DFT results

formula; symmetry; system; method; result
Cu; Fm-3m, No. 225; ordered alloy with Ta substituting for 1 of 16 Cu atoms, Cu15Ta (charge state 0, space group Im-3m); r2SCAN meta-GGA; average lattice parameter a referred to the host unit cell 3.623 Å
Ru; P63/mmc; ordered alloy with Sn on 1 of 16 Ru sites, neutral Ru15Sn cell of symmetry P-6m2; r2SCAN meta-GGA; "average lattice parameter a referred to the host unit cell 2.726 Å; average c-axis length normalized to the host unit cell 4.313 Å"
TiN; Fm-3m, No. 225; ordered alloy with Ta substituting for 1 of 8 Ti atoms, neutral Ti7TaN8 cell of symmetry Fm-3m; r2SCAN meta-GGA; average lattice parameter a referred to the host unit cell 4.256 Å
InP; F-43m, No. 216; ordered alloy with Be substituting for 1 of 8 In atoms, charge-neutral In7BeP8 cell with F-43m symmetry; r2SCAN meta-GGA; average lattice parameter a referred to the host unit cell 5.789 Å
Ge; Fd-3m; ordered alloy with Se on 1 of 16 Ge sites, neutral Ge15Se cell of symmetry F-43m; RPBE; average lattice parameter a referred to the host unit cell 5.887 Å